DFT results

NiPt intermetallic (No. 156), (11-20) slab, 4.0 Å thick by HSE06 → density of states within about 0.2 eV of the Fermi energy 0.333 states/eV per atom, near-E_F spin polarization -19.75 %, maximum spin magnetic moment on a single atom 1.422 μ_B
SrSnS2 (P21/m), (010) surface, 4.1 Å film by PBEsol → surface formation energy 0.46 J/m²
BaZnGa intermetallic (No. 194) by rev-vdW-DF2 (remark: doubtful: it includes the strain energy of another functional's geometry) → heat of formation -0.35 eV/atom
GaIn3As3Sb (No. 160), In_Sb^{0} center, supercell size: 32 atoms, reference: pure elements by PET-MAD-S 1.6 (machine-learned potential) → E_form 1.76 eV
Cu3Au-type Pt3Mn(311) surface, 5.8 Å thick by r2SCAN → electron work function 4.89 eV
Cr3Cu2SbS8 (No. 166), Zn_Cu center, 1 out of 4 by LDA (remark: doubtful: it includes the strain energy of another functional's geometry) → energy of substitution -0.62 eV
magnesium silver titanium selenide MgAg2TiSe4 (No. 82), (100) slab, 8.9 Å thick by HISS → calculated E_g (direct) 2.328 eV
MgPt9Al2 intermetallic (No. 123), Ga_Al center, 1 out of 8 by r2SCAN → lattice parameter a 3.906 Å, cell parameter along the c axis 11.71 Å, average distance from the dopant site to its 12 nearest neighbors 2.764 Å, change in average atomic volume 0.127 %
RuCo4Al5, (101) film, about 11 Å thick ({510} on the underlying cubic axes), with Ge for the outermost Al by PBEsol → electron work function 4.37 eV
MgSc2Hf intermetallic (No. 166), (10-10) slab, 5.5 Å thick by r²SCAN+SOC → density of states within about 0.2 eV of the Fermi energy 1.398 states/eV per atom
yttrium indium oxide Y6In3O2 (No. 139), (101) slab, 4.6 Å thick by MACE-MPA-0 (machine-learned potential) → surface formation energy 0.77 J/m²
indium chromium oxide InCrO3 (No. 62), (001) slab, 7.7 Å thick by r²SCAN+rVV10 (remark: not the ground state) → surface formation energy 1.98 J/m²
barium zinc chloride BaZnCl4 (No. 60) by r²SCAN+D4 → heat of formation -2.22 eV/atom
CdHg2SeTe2 (Imm2), (100) surface, 11.3 Å film by vdW-DF3-opt1 (remark: doubtful: it includes the strain energy of another functional's geometry) → surface formation energy 0.30 J/m²
RhSeI (No. 11) by SevenNet-0+D3(BJ) (machine-learned potential) (remark: doubtful: it relaxed to a cell whose proportions differ from the given one's by over 8%) → min. optical phonon freq. at Γ (imag. as negative) 52.80 cm^-1
Sc2In2GaN5 (Immm), (010) surface, 4.6 Å film by r²SCAN+rVV10 → E_vac − E_VBM 4.34 eV